Calculated properties

Si2N2O (space group Cmc2_1), vanadium atom occupying a Si lattice site, charge -1, spin 1, about C1 symmetry, nucleus: Si with 1 O at 1.63 Å and 3 N at 1.67 to 1.74 Å, 3.0 Å from the atom with the most spin
functional: DD-PBE0 on HSE06 geometries
atomic spin population (Voronoi partitioning): 0.007 electrons

InF3(01-12) slab, ligand transfer F* + HBr → Br* + HF, which hands Br to a top In atom (originally bonded to 6 F), 1.17 nm² cell
functional: RPBE//r2SCAN+rVV10
remark: r2SCAN+rVV10 missed its lab check on barriers; a more strongly bound state lies off this path
max_(i<j) (E_j − E_i) along the reaction path, including desorption: 0.30 eV

bilayer of H-MoSeTe (Se-Mo-Te from the bottom) on H-MoSeTe (Te-Mo-Se from the bottom) in AbA CbC stacking, sites lettered from the bottom, anions in capitals
functional: r2SCAN+rVV10
remark: not checked against measurements
total energy referenced to the AbA BaB-stacked structure: 9.70 meV per unit cell
van der Waals gap (distance between facing atomic planes): 3.194 Å
interlayer shear frequency ω_S in the rigid-layer model: 14.1 cm-1
rigid-layer breathing mode frequency: 25.1 cm-1

isolated zinc adatom on a two-layer pseudomorphic zinc film on the (100) surface of copper
functional: r2SCAN+rVV10
remark: this method missed its lab check on metal adatoms; probably depends on the cell's size; the added element's arrangement is assumed; one such structure, met by chance
adsorption energy from the free atom, once it has entered or rearranged the surface: -1.550 eV